r2SCAN meta-GGA predicts that Lu(SeO3)F (P21/m) has a magnetic moment of 0.00 μ_B/atom.
r²SCAN+rVV10 predicts that RbPbI3 (Pnma) has a D<sub>calc</sub> of 5.28 g/cc, an energy above the convex hull of competing phases of -15 meV/atom and a cohesive energy of 2.81 eV atom⁻¹.
r2SCAN meta-GGA gives CeOs2B2 (Fddd) (no spin) a volume of 14.8 Å³/atom.
r²SCAN+D4 gives As5N2S8Cl5 (P1) a D<sub>calc</sub> of 2.69 g/cc.